DFT results

Ir2PdGe (Cm) by r²SCAN → formation energy -0.2 eV/atom
LiMn$_2$Ga (Fm-3m, cubic) by r²SCAN → formation energy -0.2 eV/atom
VMo$_2$S$_6$ (Cmcm, orthorhombic) by r2SCAN+rVV10 → V/N 18 Å³ per atom
AgBiO$_2$ (P2$_1$/m, monoclinic) by HSE → calculated energy band gap 2.2 eV
CdAuS$_2$ (C2/m, monoclinic) by HSE → calculated min. direct gap 1.55 eV
Ca$_3$SeF$_4$ (R-3m, rhombohedral) by HSE → calculated min. direct gap 3.93 eV
Lu2CuO4 (I4/mmm) by r2SCAN+U → E(trial's own order) − E(lowest order found, collinear or not) 0.0 meV per magnetic atom, energy lowering due to spin noncollinearity with the structure frozen 0.0 meV per magnetic atom, energy lowering from the most stable collinear to a non-collinear spin structure 0.0 meV per magnetic atom, stabilisation energy of non-coplanar magnetic order with respect to the lowest-energy planar or collinear order 0.0 meV per magnetic atom, energy of the FM state above the lowest magnetic order (collinear or noncollinear) 176 meV per magnetic atom, net magnetization after relaxing the spin orientations 0.00 T
Mg2(CH2O2N)(BO3) (Ama2) by r2SCAN+rVV10 → bulk elastic modulus 51 GPa
La$_2$Co$_2$S$_5$ (Cmc2$_1$, orthorhombic) by r2SCAN+rVV10 → V/N 20 Å³ per atom
Ag2HgSiTeS3 (Cm) by r2SCAN+rVV10 → magnetic moment per atom 0.0 μ_B/atom
AgIn6Ti16Se32 (R3m) by r²SCAN (remark: the magnetic order is undecided) → magnetic moment per atom 0.1 μ_B/atom
CsCuTe$_3$ (C2/c, monoclinic) by r2SCAN+rVV10 → formation energy -0.5 eV/atom
Pd2TiO6 (P42/mnm) by r2SCANh → calculated min. direct gap 1.37 eV, calculated band gap in the presence of spin-orbit coupling 1.21 eV, density 6.32 g/cm³, energy above the lowest-energy combination of other phases 38 meV/atom
Mg$_2$VO$_4$ (Cm, monoclinic) by r²SCAN → V/N 10 Å³ per atom
CHA-type SiO$_2$ by r2SCAN+rVV10 → bulk elastic modulus 60 GPa [observed: SiO2 (amorphous): bulk modulus 36 GPa]
HP-Bi2O3 (P31c) by r²SCAN → formation energy -1.2 eV/atom [observed: Bi2O3 (P21/c): formation enthalpy -1.19 eV/atom]
Cs$_3$MnCl$_5$ (I4/mcm, tetragonal) by r2SCAN+U+rVV10 → density 3.44 g/cm³, energy above the lowest-energy combination of other phases 18 meV/atom [observed: density 3.35 g/cm³ (Cs3CoCl5 type, directly measured)]
KV4S8 (P-6m2) by r²SCAN → calculated energy band gap 0.2 eV
NaAlHfSe4 (C2/m) by r²SCAN (remark: the crystal is unstable) → energy cost of selenium loss to the elemental solid 1.47 eV per Se atom
Ta$_4$NiH$_5$ (F222, orthorhombic) by r²SCAN → density 13.66 g/cm³, energy above the lowest-energy combination of other phases 66 meV/atom, crystal binding energy relative to isolated atoms 4.96 eV/atom, density of states at the Fermi level 0.36 per eV per atom
BeSn$_2$N$_2$ (Pmc2$_1$, orthorhombic) by r2SCAN+rVV10 → formation energy -0.2 eV/atom
TaFe2C (I4/mmm) by r²SCAN → shear modulus of elasticity 124 GPa, Young's modulus E 314 GPa
Sc$_2$SnO$_5$ (C2/c, monoclinic), treated as non-magnetic by r2SCAN+rVV10 → V/N 12 Å³ per atom
AuPS$_4$ (P-1, triclinic), scheme: MBD-FI, parts: chains by HSE06+MBD-FI → inter-chain binding energy per unit length from HSE06+MBD-FI 68 meV/Å
ZnTe (R3m, rhombohedral), light: 520, lifetime: 1, gap: HSE06, bands: semilocal by a photovoltaic cell's simulation (drift-diffusion, with HSE06's gap and AMSET on r2SCAN's bands) → optical-to-electrical conversion efficiency under 520 nm laser irradiation 61.3 %, open-circuit photovoltage under laser excitation at 520 nm 1.75 V, J$_{sc}$/P$_{in}$ (520 nm laser) 404 mA/W, PV cell fill factor under monochromatic laser light at 520 nm 87 %
RbAg(NO$_3$)F (Pnn2, orthorhombic) by r²SCAN → density 3.99 g/cm³, energy above the lowest-energy combination of other phases 28 meV/atom, crystal binding energy relative to isolated atoms 3.60 eV/atom
PbMnZrO$_5$ (P3, trigonal) by r2SCAN+U+rVV10 → density 7.09 g/cm³, energy above the lowest-energy combination of other phases 57 meV/atom
CuTiTaO$_5$ (C2/m, monoclinic) by r²SCAN → density 5.39 g/cm³, energy above the lowest-energy combination of other phases 41 meV/atom, crystal binding energy relative to isolated atoms 6.50 eV/atom
Na$_4$CdO$_3$ (P2$_1$/c, monoclinic) by r2SCAN+rVV10 → density 3.65 g/cm³, energy above the lowest-energy combination of other phases 21 meV/atom, crystal binding energy relative to isolated atoms 3.17 eV/atom
IrCuSi$_2$ (Pmc2$_1$, orthorhombic) by r²SCAN → formation energy -0.3 eV/atom
CuMn$_2$WN$_4$ (I-4, tetragonal) by r²SCAN → magnetic moment per atom 0.1 μ_B/atom
SrCuRuO$_5$ (C2/c, monoclinic) by HSE → calculated energy band gap 1.8 eV